Calculated properties

| Formula | Method | Remark | Ead, free-atom reference (negative for exothermic adsorption) [eV] |
|---|---|---|---|
| isolated In adatom on a 1T-HfS2 monolayer | HSE06+D3(BJ)//r2SCAN+rVV10 | the same calculation in r2SCAN+rVV10 missed its lab check on metal adatoms; D3's coefficients switch near this geometry; the program warned about an electronic state; may depend on the cell and k-mesh | -2.281 |
| Ni_1 on Pt(100) | GGA-PBEsol | the same calculation in r2SCAN+rVV10 missed its lab check on metal adatoms | -5.201 |
| isolated Ni adatom on a 1T-PtSe2 monolayer | rev-vdW-DF2 | the same calculation in r2SCAN+rVV10 missed its lab check on metal adatoms; the program warned about an electronic state | -2.950 |
| isolated Mn adatom on the bare InP(110) surface | HSE06+D3(BJ)//r2SCAN+rVV10 | the same calculation in r2SCAN+rVV10 missed its lab check on metal adatoms; the adatom is metastable, as it's lower once it enters or rearranges the surface | -2.215 |
| Si_1 on Al(110) | r2SCAN+rVV10 | not checked against measurements | -4.995 |
| N_1 on Au(111) | GGA-PBEsol | not checked against measurements | -3.129 |
| a single Ti adatom on monolayer h-BN under 1.5% of biaxial tension | rev-vdW-DF2 | the same calculation in r2SCAN+rVV10 missed its lab check on metal adatoms; a closer site of lower spin may have been missed | -1.003 |
| isolated N adatom on the bare RuO2(110) surface | rev-vdW-DF2 | not checked against measurements; the adatom is metastable, as it's lower once it enters or rearranges the surface | -4.008 |
| a single Sn adatom on Ru(0001) | GGA-PBEsol | the same calculation in r2SCAN+rVV10 missed its lab check on metal adatoms | -4.785 |
| single Al atom adsorbed on 4H-SiC(0001) whose top-layer Si atoms each carry one H | HSE06+D3(BJ)//r2SCAN+rVV10 | the same calculation in r2SCAN+rVV10 missed its lab check on metal adatoms | -0.561 |
| adsorbed Pd monomer on fully F-capped Si(111) (one F per topmost Si) | r2SCAN+rVV10 | this method missed its lab check on metal adatoms; the adatom is metastable, as it's lower once it enters or rearranges the surface; it lies within the top layers, so is no ordinary adatom; an idealized termination | -3.637 |
| Mn_1 on Cu(110) | GGA-PBEsol | the same calculation in r2SCAN+rVV10 missed its lab check on metal adatoms | -3.378 |
| Co on Mo(110)-supported pseudomorphic bilayer Ta (one adatom) | RPBE | the same calculation in r2SCAN+rVV10 missed its lab check on metal adatoms; functionals disagree on its spin; the added element's arrangement is assumed | -4.248 |
| a single Na adatom on monolayer MoS2 | GGA-PBEsol | the same calculation in r2SCAN+rVV10 missed its lab check on metal adatoms | -1.118 |
| Mg_1 on Pd(111) | GGA-PBEsol | the same calculation in r2SCAN+rVV10 missed its lab check on metal adatoms | -3.016 |
| Mg_1 on W(100) | GGA-PBEsol | the same calculation in r2SCAN+rVV10 missed its lab check on metal adatoms | -2.509 |
| Ir_1 on Nb(100) | r2SCAN+rVV10 | this method missed its lab check on metal adatoms | -8.737 |
| Ta_1 on Fe(100) | RPBE | the same calculation in r2SCAN+rVV10 missed its lab check on metal adatoms | -6.318 |
| a single Co adatom on Ta(110) with Ru in a quarter of its top layer | GGA-PBEsol | the same calculation in r2SCAN+rVV10 missed its lab check on metal adatoms; the added element's arrangement is assumed | -5.220 |
| C_1 on Re(0001) | RPBE | not checked against measurements | -7.260 |
| a single Sn adatom on monolayer WSe2 | HSE06+D3(BJ)//r2SCAN+rVV10 | the same calculation in r2SCAN+rVV10 missed its lab check on metal adatoms | -1.204 |
| Mo/Ag(111) (single adatom, 3% biaxial compression) | RPBE | the same calculation in r2SCAN+rVV10 missed its lab check on metal adatoms | -1.338 |
| Ni/Ir(111) (single adatom, 3% biaxial compression) | r2SCAN+rVV10 | this method missed its lab check on metal adatoms | -3.985 |
| a single O adatom on bare anatase TiO2(101) | rev-vdW-DF2 | not checked against measurements | -2.465 |